Calculated properties

TlBa2InO5 (space group Ima2) by r²SCAN => average Bader volume per Tl atom 21.8 Å³, average Bader volume per Ba atom 23.7 Å³, average Bader volume per In atom 11.4 Å³, average Bader volume per O atom 15.0 Å³